At the HSE06 ΔSCF on r2SCAN+rVV10 geometries level, a B atom (in B2H6; bonded to 4 H) of reacted B2H6 (rearranged) on hydroxylated monoclinic HfO2(001), with 7.6 bridging OH per nm² (coverage 0.95 per nm²) (remark: not checked against measurements; other products may be lower) shows a B 1s core-level shift (CLS) from the line of B with bonds to 4 H and to B in gas-phase B2H6 of -3.15 eV.
At the HSE06 ΔSCF on r2SCAN+rVV10 geometries level, a C atom (in a molecule with no bond to the surface; bonded to H, 2 C and Ir; C-C 1.43 Å, C-Ir 2.27 Å; one of 4 alike) of intact adsorbed (1,5-cyclooctadiene)(ethylcyclopentadienyl)iridium on OH-terminated α-cristobalite SiO2(101) bearing 4.9 single Si–OH groups per square nanometer (surface concentration Γ = 0.61 nm⁻²) (remark: its lab check passed, but had no case like this) shows an EB(C 1s) (adsorbate-free surface E_vac = 0, calibrated to one experimental line) of 290.21 eV.